First-principles data

At the DFT (r2SCAN) level, an O atom (bonded to 2 Ga and 1 Zn at 1.80 to 2.01 Å) in low-density non-crystalline InGaZnO4 (mass density 4.75 g/cm³) (quenched sample no. 4, free of defects) (remark: such values missed their lab check; a learned potential made the glass) shows a quadrupole coupling C_Q of ¹⁷O of 3.90 MHz and a field-gradient asymmetry η of 0.81.